Calculated properties

We ran r²SCAN on a (032)-oriented surface of lithium magnesium germanate (space group Pc) (remark: may be polar) and found that its γ_surf is 1.12 J m-2.
We ran r²SCAN on a (021)-oriented surface of BeGd2SrO5 (space group Pnma) and found that its γ_surf is 0.99 J m-2.
We ran r²SCAN on a (110)-oriented surface of Hf4CN (space group I41md) and found that its γ_surf is 2.56 J m-2.
When the (0001) surface of ZrNb2Fe9 (space group P3m1) is calculated with r²SCAN, the γ_surf is 2.45 J m-2.
We ran r²SCAN on a (11-23)-oriented surface of Cu3TbTe3 (space group R-3) and found that its γ_surf is 0.25 J m-2.
We ran r²SCAN on a (103)-oriented surface of AlZnIr2 (space group P4/mmm) and found that its γ_surf is 2.44 J m-2.
We ran r2SCAN+rVV10 on a (10-11)-oriented surface of Be17Mg2 (space group R-3m) and found that its γ_surf is 1.85 J m-2.
We ran r²SCAN on a (151)-oriented surface of Ir3RuNb2 (space group Cmmm) and found that its γ_surf is 3.00 J m-2.
We ran r²SCAN on a (211)-oriented surface of PdBaGe3 (space group I4mm) and found that its γ_surf is 0.82 J m-2.
We ran r²SCAN on the (011) surface of ZnC2O4 (space group P21/c) and found that its γ_surf is 0.25 J m-2.
We ran PBEsol on a (311)-oriented surface of C15 Laves phase Ir2Ce and found that its γ_surf is 2.06 J m-2.
We ran r²SCAN on a (211)-oriented surface of Ga2SiTe (space group I-42d) and found that its γ_surf is 0.72 J m-2.